r2SCAN+rVV10 predicts that AgBr$_4$Sb (C2/c) has an electron mass 2° off the ab-plane normal of 0.81 m₀, an electron effective mass in a direction tilted 2 degrees from the a axis of 2.7 m₀ and an electron effective mass along [010] of 5.0 m₀. r2SCAN gives AgIn$_2$Zn$_2$ (C2/c) a maximum ρλ over the transport axes of 13.3 ×10⁻¹⁶ Ω m². r2SCAN+rVV10 gives Sr2SeS (R-3m) a DOS effective mass m$_d$* of the conduction band of 1.0 m₀, an electron effective density of states (Nc) at 300 K of 2.5e+19 per cm³, an energy separation to the next conduction band of 2.57 eV, an effective mass of a hole (m*$_h$) of 0.88 m₀, a hole DOS effective mass of 1.4 m₀ and a valence band effective density of states N$_v$ at 300 K of 4.2e+19 per cm³. r2SCAN gives CaCu$_2$La (Fm-3m) a spectral reflectance R(λ) at 450 nm of 45 %, a spectral reflectance R(λ) at 550 nm of 46 %, a spectral reflectance R(λ) at 633 nm of 36 % and a spectral reflectance R(λ) at 650 nm of 39 %. r2SCAN+rVV10 gives Br$_9$Cs$_3$Ge$_2$Pb (P-3m1) a m$_n$* parallel to the (001) plane of 0.26 m₀ and an electron effective mass along [001] of 0.24 m₀. r2SCAN predicts that Ca$_2$PdRhZn (Imm2) has a closest Rh–Zn contact distance of 2.51 angstrom, a closest Pd–Zn contact distance of 2.60 angstrom and a closest Ca–Rh contact distance of 2.99 angstrom. r2SCAN+U predicts that Ba₂CeCo₂O₆ (C2/m, No. 12) has a valence-band hole effective mass at an angle of 6° to the reciprocal axis a* of 4.8 m₀, a m* of holes at 6° from the c-axis of 22 m₀ and an effective mass of holes in the b direction of 22 m₀. r2SCAN gives CrRh2 (I4/mmm) a closest Cr–Rh contact distance of 2.64 angstrom. r2SCAN+rVV10 predicts that Fr5AuO2Te (P4/mmm) has a calculated lowest direct bandgap of 0.88 eV, a calculated band gap including spin-orbit coupling of 0.80 eV and a calculated lowest direct bandgap including spin-orbit interaction of 0.83 eV. r2SCAN gives Co$_2$NbTa$_2$W (Fmm2) a volume of 15.0 Å^3/atom. r2SCAN+rVV10 predicts that Ba$_2$S$_5$ZnZr (Cmc2$_1$) has a ratio of bulk to shear moduli (K/G) of 1.88, a compressional wave velocity of 4.47 km s⁻¹, a speed of sound (transverse waves) of 2.50 km s⁻¹, an average sound speed v$_{avg}$ of 2.78 km s⁻¹, a Debye characteristic temperature of 284 K and a κ$_{ph}$,min of 0.62 W/(m K). r2SCAN predicts that Am$_2$BaFeS$_5$ (I4/mcm) has a formation enthalpy of -1.82 eV per atom. r2SCAN+rVV10 gives MnTe$_3$V (P2$_1$/m) a 11 component of the elastic stiffness tensor in Voigt notation of 81.3 GPa, a 12 component of the elastic stiffness tensor in Voigt notation of 29.2 GPa, a 13 component of the elastic stiffness tensor in Voigt notation of 31.4 GPa, a 22 component of the elastic stiffness tensor in Voigt notation of 85.3 GPa, a 23 component of the elastic stiffness tensor in Voigt notation of 31.8 GPa and a 33 component of the elastic stiffness tensor in Voigt notation of 72.9 GPa. r2SCAN+rVV10 shifted to the HSE06 gap gives GdSb$_3$Sr$_3$ (Cc) a calculated absorption threshold measured from the band-gap energy of 0.24 eV, an E$_{onset}$ (direct absorption, α = 10/μm) of 1.66 eV, an α at 589 nm (direct transitions only) of 27 per μm and an ideal solar conversion efficiency of a 0.5 micron thick PV cell without phonon-assisted absorption of 25.3 %. r2SCAN gives Ni5AgZn6 (Cmmm) a closest Ni–Zn contact distance of 2.47 angstrom and a closest Ag–Zn contact distance of 2.62 angstrom. r2SCAN gives Ti3Al4C6 (R-3m) a bulk modulus B$_0$ of 208 GPa. r2SCAN gives LaMg$_3$Pd$_2$ (C2/m) an imaginary dielectric function ε$_2$ (interband only) at 0.5 eV of 111, an imaginary dielectric function ε$_2$ (interband only) at 0.75 eV of 68, an imaginary dielectric function ε$_2$ (interband only) at 1 eV of 46, an imaginary dielectric function ε$_2$ (interband only) at 1.25 eV of 30, an imaginary dielectric function ε$_2$ (interband only) at 1.5 eV of 19 and an imaginary dielectric function ε$_2$ (interband only) at 2 eV of 11. r2SCAN gives CaPd5B2 (Immm) an unscreened Drude plasma frequency ħω_p of 4.25 eV, a lowest bare plasma energy over all polarisations of 3.55 eV, a plasmonic figure of merit −ε′/ε″ at 633 nm of 0.18, an α$_s$ (opaque sample) of 41 %, a VLT (10 nm film) of 22 % and a width of the hyperbolic frequency range of 0.00 eV. r2SCAN gives Al$_3$Pd$_2$Sc$_3$Si (P-62m) a maximum ρλ over the transport axes of 31.6 ×10⁻¹⁶ Ω m². r2SCAN predicts that AlTi$_6$Zn (P4/mmm) has an average Bader charge of Ti of 0.49 e, an average Bader charge of Zn of -1.56 e and an average Bader charge of Al of -1.39 e. r2SCAN gives FrO$_8$S$_2$Tl (R-3) an average Bader volume of Fr of 41.2 Å^3, an average Bader volume of Tl of 15.2 Å^3, an average Bader volume of S of 3.6 Å^3 and an average Bader volume of O of 16.3 Å^3. r2SCAN predicts that ordered W$_{1.5}$Mo$_{1.5}$B$_2$ (Amm2) has an intraband plasma frequency of 5.79 eV, an rms Fermi velocity ⟨v_F²⟩^(1/2) of 5.82 ×10⁵ m/s, a ρ$_{0λ}$ product of 9.29 ×10⁻¹⁶ Ω m², a smallest principal plasma frequency of 5.30 eV, a maximum Drude plasma frequency of 6.03 eV and a ρλ product along the best axis of 8.97 ×10⁻¹⁶ Ω m². r2SCAN+rVV10 predicts that AsBiCa$_2$Ga (P2$_1$/m) has an unscreened Drude plasma frequency ħω_p of 2.21 eV, a lowest bare plasma energy over all polarisations of 1.42 eV, a first (lowest) plasmon energy of 12.97 eV, an α$_s$ (opaque sample) of 63 %, a VLT (10 nm film) of 40 % and a width of the hyperbolic frequency range of 0.08 eV. HSE06 predicts that Cu$_2$F$_8$KSn (P-1) has a max. abs. magnetic moment per Cu atom (within atomic spheres) of 0.43 μ_B.